revPBE gives a sheet of ReMoW2S8 (remark: doubtful: it includes the strain energy of another functional's geometry) an E_mix (reference: MoWS₄ and ReWS₄ sheets of the same type) of 3.936 meV per atom.